crystal; symmetry; system; functional; remark; result
bromellite (beryllia); -; O vacancy, charge +2, atom: O with 4 Be at 1.55 to 1.69 Å, 2.7 Å from the defect; r2SCAN meta-GGA; -; "Bader charge of O (ground state) -1.72 e; change in the Bader charge of O (from the perfect crystal) 0.00 e"
AlN(10-10), with one F on each top Al and one H on each top N, after adsorbing 2.2 HF per nm²; -; reaction HF(g) → HF(surface, split or whole), 0.93 nm² cell; HSE06//r2SCAN+rVV10; "not checked against measurements; a rebuilt layer, which a real surface needn't reach"; "mean reaction energy (from zero up to this coverage) -0.84 eV; mean reaction energy (from 1.1 per nm² up to this coverage) -1.33 eV"
α-cristobalite SiO2(101) with 4.9 OCH3 per nm²; -; -; r2SCAN+rVV10; a thin slab's edges, which may be those of its other face; valence band maximum relative to the vacuum level -6.71 eV
nitrogen incorporated in place of oxygen in an amorphous In-Ga-O network (In-to-Ga ratio of 1 to 1); -; charge 0, with N bonded to Ga at 1.89 Å, Ga at 1.92 Å, In at 2.11 Å; r2SCAN meta-GGA; a learned potential made the glass; Bader charge of that N -1.23 e
F on O's site in amorphous In-Ga-Zn oxide (In:Ga:Zn = 5:1:6); -; at an O site originally bonded to Ga at 1.82 Å, In at 2.15 Å, In at 2.16 Å, Fermi level at the conduction band minimum, against ½F2 and ½O2; HSE06 (relaxed in HSE06); "a learned potential made the glass; not checked against measurements; one site in one model; may include the glass's own relaxation"; "formation energy (charge +1) -0.95 eV; formation energy (charge -1) 1.78 eV"
molybdenum (Mo); Im-3m, #229; substitutional Sn; RPBE + defect scattering theory; -; residual resistivity in the dilute limit 6.50 μΩ cm per at.%
a 2-atom Ni cluster on bare β-Mo2N(001); -; lowest form found, unreacted with the surface; r2SCAN+rVV10; "this method missed its lab check; the slab's magnetism may be an artefact"; "binding energy per atom against isolated adatoms (positive if bound) -0.08 eV; energy to detach one atom as an isolated adatom -0.16 eV; energy per atom relative to the bulk metal 0.87 eV; binding energy per atom against free atoms (positive if bound) 3.97 eV"
gaseous MoCl(PMe3)2; -; name: chlorobis(trimethylphosphine)molybdenum; r2SCAN-D4//ωB97X-D3(BJ); not checked against measurements; "vertical ionization energy 5.41 eV; adiabatic ionization energy 5.10 eV; vertical electron affinity 0.30 eV; adiabatic electron affinity 0.58 eV; anion vertical detachment energy 0.81 eV"
In-Ga-Zn oxide (amorphous, 3:1:2 metal atomic ratio); -; "O vacancy (charge +1; the missing O was bonded to 1 In, 1 Ga and 2 Zn; nearest metals Ga at 1.8 Å, In at 2.0 Å, Zn at 2.6 Å, Zn at 2.8 Å and Zn at 2.9 Å)"; LAK on r2SCAN geometries; "not checked against measurements; a learned potential made the glass; the structure isn't a minimum in HSE06; this form is never the stable one in HSE06"; "standard deviation of the whole ESR pattern from In, Ga and H hyperfine splittings 98.7 mT; standard deviation of the whole ESR pattern from In, Ga and H hyperfine splittings (without the nucleus that adds most) 55.7 mT; participation ratio of the spin (as a share of a cell of about 170 atoms) 0.049"
the reaction N2H4* → 2 NH2* on Rh(111) precovered with 1.9 acac per nm²; -; 1.57 nm² cell, acac: acetylacetonate; harmonic transition-state theory on optB88-vdW//rev-vdW-DF2; the same calculation in rev-vdW-DF2 missed its lab check on clean surfaces' barriers; "log10 of the forward rate constant in s⁻¹ (200 °C) 7.5; log10 of the forward rate constant in s⁻¹ (300 °C) 8.6; log10 of the forward rate constant in s⁻¹ (400 °C) 9.4; log10 of the backward rate constant in s⁻¹ (300 °C, per site at unit coverages) -0.2"
gaseous Yb(C5H5)3; -; from the crystal with space group P212121, 4 formula units per primitive cell; rev-vdW-DF2; -; "dipole moment 0.04 D; lowest harmonic wavenumber 50 cm-1; mean Yb-C bond length 2.638 Å"
bare Si(100), with buckled dimers (p(2×2)); -; "etch step (*Si)2(*SiF)SiF → (*Si)2SiF2 + *Si (F moving from its neighbour; once the site has reacted with 1 F2), 1.18 nm² cell"; r2SCAN+rVV10; "not checked against measurements; other bonds change too"; reaction energy (to the product, at the best site found) 1.46 eV
BCC Mo(110) to CsCl-type RuSi(110) contact; -; listed from the bottom up, matched at 11:6 surface cells, strained by up to 1.8%, each crystal's close-packed rows turned from the last one's by 9°; r2SCAN meta-GGA; "this method missed its lab check; an idealized interface"; work of adhesion (between the lower Mo and the upper RuSi) 3.88 J/m²
CHNH adsorbed on N-terminated ε-TaN(10-11); -; -; rev-vdW-DF2; this method missed its lab check; formation energy (against CH4(g), NH3(g) and H2(g)) -0.59 eV
first transition state in the aqueous cleavage of the Si-O bond of SiH2(OH)-OSiH3 (a cluster model of hydrogen silsesquioxane) by F⁻; -; "3 further explicit waters, etchant at 1 mol/L, associative path; at this point: Si-F forms"; B3LYP-D4/C-PCM; -; "Si-O distance (bond to the leaving group) 1.679 Å; magnitude of the imaginary frequency 73 cm-1; Si-F distance (forming bond) 2.436 Å; angle between the forming bond and the bond to the leaving group 175 degrees"
gas-phase reaction Si(iPr)F3 → SiHF3 + propene; -; -; ωB97M(2)//PBE0-D3(BJ); not checked against measurements; reaction enthalpy at 298 K 128.3 kJ/mol
thermal ALD of Al3Ta on Al-terminated Al3Ta(110) from TaF5, then Al(CH3)3; -; doses: 10 Pa for 2 s then 100 Pa for 10 s, with 5 s purges; a mean-field microkinetic model on rev-vdW-DF2 (worse than guessing on published processes); "this model missed its lab check; saturation is unsure, as dense layers rebuild the surface; self-limited growth, off the film's composition, with solid TaC favoured"; "net Al growth per cycle (300 °C) 0.10 atoms/nm²; net Ta growth per cycle (300 °C) 0.91 atoms/nm²"
antipolar Pbca-ZrO2 with 9.38% of the host cations replaced by titanium; -; stress-free, one quasi-random Zr29Ti3O64 cell; r2SCAN+rVV10; -; "effective coordination number of Ti 6.4; mean bond length of Ti 2.043 Å; effective coordination number of Zr 6.8; mean bond length of Zr 2.146 Å; effective coordination number of O 3.4; mean bond length of O 2.131 Å"
nitrided SiO2 on the polar faces of 4H-SiC; -; "C atom (bonded to 4 Si at 1.85 to 2.00 Å; 2.0 Å from the defect's centre; 1.3 Å into the 4H-SiC from the interface at the Si face (0001) of 4H-SiC) at a Si dangling bond (backed by three C) (charge -1; 0.5 Å into the 4H-SiC from the interface at the Si face (0001) of 4H-SiC) in a stack"; PBEsol ΔSCF on HSE06 geometries; "atoms' shifts narrowly missed their lab check; one small model of the interface"; "core-level C 1s binding-energy shift (relative to the mean line inside the 4H-SiC without the defect) -0.67 eV; initial-state part of the C 1s shift (relative to the mean line inside the 4H-SiC without the defect) -0.65 eV; final-state (screening) part of the C 1s shift (relative to the mean line inside the 4H-SiC without the defect) -0.02 eV"
the gas-phase dissociative electron attachment e⁻ + HfI(NMe2)2 → HfI(NMe2) + NMe2⁻; -; -; ωB97M-V//ωB97X-D3(BJ); not checked against measurements; thermochemical threshold energy at 0 K 3.43 eV
free-standing (001) slab of tetragonal (P42/nmc) HfO2 with 6 cation layers; -; indexed on a 3.6 × 3.6 × 5.2 Å cell, with 2 NH3 taken up on each face per 25 Å² cell; one-shot HSE06 on r2SCAN+rVV10 orbitals and geometries; "this method missed its lab check; it may have no barrier to the lower form; sensitive to the arrangement of H; only metastable; the k-mesh can miss a band edge"; ionisation energy (from the bulk band edge, mean of both faces) 5.34 eV
MoOCl4 + SiF2 → MoO(SiClF2)Cl3 (insertion, gas phase); -; -; collision theory for hard spheres 5 Å across; "not checked against measurements; no saddle was found, and the real rate may be far lower; may be far slower at low pressure"; "log10 of an upper bound on the rate constant in cm³ molecule⁻¹ s⁻¹ (100 °C, high-pressure limit) -9.5; log10 of an upper bound on the rate constant in cm³ molecule⁻¹ s⁻¹ (200 °C, high-pressure limit) -9.5; log10 of an upper bound on the rate constant in cm³ molecule⁻¹ s⁻¹ (300 °C, high-pressure limit) -9.4; log10 of an upper bound on the rate constant in cm³ molecule⁻¹ s⁻¹ (400 °C, high-pressure limit) -9.4"
cubic boron nitride; -; H-on-N substitution; G₀W₀@r2SCAN + r2SCAN relaxation energies; "the host's gap may be too narrow; not converged with the cell's size; not checked against measurements"; "transition level above valence band (+2/+1) 3.64 eV; transition level above valence band (+1/0) 3.74 eV; transition level above valence band (0/-2) 4.37 eV"
a-Ga2O3; -; "O vacancy (charge +1; the missing O was bonded to 3 Ga; nearest metals Ga at 1.8 Å, Ga at 1.9 Å, Ga at 2.2 Å, Ga at 3.4 Å and Ga at 3.5 Å)"; HSE06 on r2SCAN geometries; "not checked against measurements; a learned potential made the glass; this form is never the stable one in HSE06"; "standard deviation of the whole ESR pattern from In, Ga and H hyperfine splittings 101.2 mT; standard deviation of the whole ESR pattern from In, Ga and H hyperfine splittings (without the nucleus that adds most) 7.5 mT; participation ratio of the spin (as a share of a cell of about 180 atoms) 0.025"
InGaZnO4 (amorphous, low density, 5.24 g/cm³); -; "O atom (bonded to 2 In and 1 Ga; 3.42 Å from the defect) at an O vacancy holding one H (charge -1; as H on metal; the missing O was bonded to 1 In and 2 Zn; nearest metals In at 1.7 Å, Zn at 1.8 Å, Zn at 1.9 Å, Zn at 2.5 Å and Zn at 3.2 Å)"; r2SCAN meta-GGA; "not checked against measurements; a learned potential made the glass; metals trap two of the electrons, and in HSE06 such forms are almost never as stable as charge +1; without the cell's charged background, about 0.2 eV higher per unit of positive charge; with the core hole its sign may differ"; "initial-state O 1s binding-energy shift (relative to its element's mean in the defect-free film) -0.47 eV; initial-state O 1s binding-energy shift (relative to the same atom without the defect) -0.32 eV"
reaction Ru(tmm)(CO)2* → Ru(tmm)(CO)* + CO* on Ru(0001); -; tmm: trimethylenemethane; rev-vdW-DF2; the barrier may be too low, as DFT didn't follow the whole path; "Ru-C distance in the transition state (breaking bond) 3.21 Å; magnitude of the transition state's imaginary frequency (rigid slab) 82 cm-1; net Bader charge on the adsorbate in the transition state -0.78 e; zero-point correction to the forward barrier -0.04 eV"
SiH on Si-terminated Mo5Si3(110); -; -; rev-vdW-DF2; this method missed its lab check; formation energy (against SiH4(g) and H2(g)) -0.55 eV
amorphous In-Ga-Zn oxide (In:Ga:Zn = 2:1:2); -; "O atom (neighbours Zn at 1.95 Å (which has 4 O), In at 2.07 Å (6 O), In at 2.12 Å (5 O); 2.42 Å from the defect) at an O vacancy holding two H (charge +1; as two H on metals; the missing O was bonded to 3 In and 1 Zn; nearest metals In at 2.0 Å, Zn at 2.1 Å, In at 2.3 Å, In at 2.5 Å and Zn at 3.6 Å)"; HSE06 on r2SCAN geometries; "a learned potential made the glass; the structure isn't a minimum in HSE06; this form is never the stable one in HSE06"; "net s spin on the atom (in its PAW sphere) 0.004 electrons; net p spin on the atom (in its PAW sphere) 0.118 electrons"
aqueous cleavage of the As-O bond of As(OH)2-OAs(OH)2 (a cluster model of the native oxide of a III-V compound of As) by F⁻; -; 3 further explicit waters, etchant at 1 mol/L, associative path; r2SCAN-D4/SMD//B3LYP-D4; this method missed its lab check; "Gibbs energy barrier at 25 °C (largest rise from the reactants or any minimum reached first) 51.4 kJ/mol; log10 of the Eyring rate per bond in s⁻¹ (25 °C, 1 mol/L of etchant) 3.8"
the gas-phase reaction CdMe2 + H2O → CdMe(OH) + CH4; -; -; transition-state theory on ωB97M-V//PBE0-D3(BJ); "not checked against measurements; the barrier from the reactants' complex may be much higher"; "log10 of the rate per molecule in s⁻¹ under 100 Pa of the co-reactant (200 °C) -5.3; log10 of the rate per molecule in s⁻¹ under 100 Pa of the co-reactant (300 °C) -3.6; log10 of the rate per molecule in s⁻¹ under 100 Pa of the co-reactant (400 °C) -2.4"
gaseous ZrO(OH)⁻; -; singlet, anion of: hydroxooxozirconium; B2GP-PLYP-D3(BJ)//ωB97X-D3(BJ); -; electronic energy of the triplet relative to the singlet 0.59 eV
Sc2Ni2In; P4/mbm, #127; r2SCAN structure; r2SCAN + spin-orbit coupling + Boltzmann transport with a constant mean free path; "the same calculation in r2SCAN missed its lab check; so anisotropic that a polycrystal's value can lie far from the mean"; "apparent carrier density from the size of the mean Hall coefficient at 295 K 1.73 ×10²² cm⁻³; Hall mobility at 295 K per nm of mean free path 1.97 cm²/(V s)"